tetragonal CoMn$_{2}$S$_{3}$ (#115) by r2SCAN+rVV10 → heat of formation -0.89 eV per atom
monoclinic HgZn$_{2}$O$_{3}$ (#9) by r2SCAN+rVV10 → cell volume per atom 13.1 Å³/atom
tetragonal Li$_{4}$IrO$_{4}$ (#87) by HSE06 → theoretical VBM–CBM gap 2.55 eV
CoTeO4 (P21/c) by r²SCAN → total magnetic moment per atom 0.00 μB per atom
HfAgIn (F-43m) by r²SCAN → ρ 10.05 g cm⁻³, energy above the lowest-energy combination of other phases 141 meV atom⁻¹, cohesive energy E$_{c}$ 3.93 eV per atom, total DOS at the Fermi energy 0.06 per eV per atom
monoclinic Ni$_{3}$SnO$_{5}$ (#6) by r2SCAN+U+rVV10 → maximum local magnetic moment 1.68 μB, J$_{s}$ 0.00 T, energy of the lowest non-ferromagnetic order relative to the ferromagnetic state -101 meV per magnetic atom
Ba3PbSe4 (Pm-3m) by r2SCAN+rVV10 → total magnetic moment per atom 0.00 μB per atom
triclinic MgScZr$_{2}$O$_{5}$N (#1) by r²SCAN → heat of formation -3.19 eV per atom
orthorhombic Cu$_{2}$BeO$_{4}$ (#62) by HSE06 → theoretical VBM–CBM gap 1.84 eV
NiCoIr2O6 (P1) by r2SCAN+U → total magnetic moment per atom 0.00 μB per atom
La3V4O12 (P42/mmc) by r²SCAN → heat of formation -3.17 eV per atom
monoclinic ScW (#13) by r²SCAN → cell volume per atom 20.4 Å³/atom
tetragonal CaTiC (#129) by r²SCAN → cell volume per atom 20.0 Å³/atom
rhombohedral NaTbO$_{2}$ (#166) by r²SCAN (remark: 4f moments left out) → total magnetic moment per atom 0.00 μB per atom
cubic GaTa$_{3}$N$_{6}$ (#206) by r²SCAN → ρ 10.18 g cm⁻³, cohesive energy E$_{c}$ 6.56 eV per atom
hexagonal Ni$_{7}$B (#194) by r²SCAN → heat of formation 0.01 eV per atom
tetragonal Cu$_{3}$In$_{2}$Ga$_{3}$P$_{2}$S$_{6}$(101) (#121) by r2SCAN+rVV10 → surface energy γ 0.71 J m⁻²
monoclinic Sc$_{2}$Sn$_{2}$O$_{5}$ (#15) by r2SCAN+rVV10 → ρ 4.89 g cm⁻³, energy above the lowest-energy combination of other phases 69 meV atom⁻¹, cohesive energy E$_{c}$ 6.05 eV per atom
orthorhombic CoGaGe$_{2}$ (#63) by r²SCAN → maximum local magnetic moment 1.47 μB, J$_{s}$ 0.00 T, unsigned degree of spin polarisation at E$_{F}$ 0.00 %
LaMg2H7 (P41212) by r²SCAN → ρ 3.38 g cm⁻³, energy above the lowest-energy combination of other phases 0 meV atom⁻¹, cohesive energy E$_{c}$ 2.80 eV per atom [lab value: density 3.349 g/cm³]
KBa2SrCrTiRu2O12 (P21/m) by r²SCAN → total magnetic moment per atom 0.00 μB per atom
CaGa2O4 (Fd-3m) by r²SCAN → ρ 4.93 g cm⁻³, cohesive energy E$_{c}$ 5.10 eV per atom
orthorhombic Cu$_{2}$Co$_{3}$O$_{4}$ (#29) by PET-OMat, harmonic, on a structure that the potential relaxed and DFT didn't → lowest zone-center optical phonon frequency (MLIP, imaginary shown as negative) 19 cm^-1, highest Γ-point phonon frequency without LO-TO splitting (machine-learning potential) 666 cm^-1, lowest phonon frequency at cell-doubling wavevectors from a machine-learning potential (negative if imaginary) 10 cm^-1, MLIP minimum phonon frequency ω$_{min}$ (negative if imaginary, otherwise 0) 0 cm^-1, phonon ω$_{max}$ (MLIP) 666 cm^-1, average phonon frequency from a machine-learning interatomic potential 279 cm^-1
tetragonal CGSe(112) (#115) by r²SCAN → surface energy γ 0.42 J m⁻²